Calculated properties

missing N atom near the interface of a Si₃N₄ film on Si(111), at a depth of 5.1 Å in amorphous Si₃N₄ from interface 2, 3-fold coordinated by Si by DFT (r2SCAN) (remark: one site in one model; a metastable level in HSE06; not converged with the cell's size; the same calculation in HSE06 missed its lab check) → transition level above valence band of Si (0/-1) 0.23 eV
interstitial H atom close to the interface between SiO₂ and Si(001) (model no. 2), amorphous SiO₂ layer, 5.3 Å away from interface 1, bonded to 1 oxygen when the charge is +1 and to 1 silicon when it is -1 by hybrid DFT (HSE06) (remark: one site in one model; its depth differs with its charge; this method missed its lab check) → transition level above valence band of Si (+1/-1) 0.91 eV, transition level below conduction band of Si (+1/-1) 0.22 eV, transition level above valence band of amorphous SiO2 (+1/-1) 4.67 eV, transition level below conduction band of amorphous SiO2 (+1/-1) 2.80 eV
HfO2/SiO2 on Si(110), Si dangling bond (backed by three Si, a centre of the Pb family) near the interface, 0.9 Å into the Si from interface 1, the upper (110) face of Si against SiO2 by DFT (r2SCAN) (remark: one site in one model; the same calculation in HSE06 failed its lab check) → transition level above valence band of Si (+1/0) 0.08 eV
a Si dangling bond (backed by two Si and one O) near the interface of Al2O3 on Si(001), 0.6 Å into the Si from interface 2, the lower (001) face of Si against Al2O3 by hybrid DFT (HSE06) (remark: one site in one model; this method failed its lab check) → transition level above valence band of Si (+1/0) 0.31 eV, transition level above valence band of Si (0/-1) 0.51 eV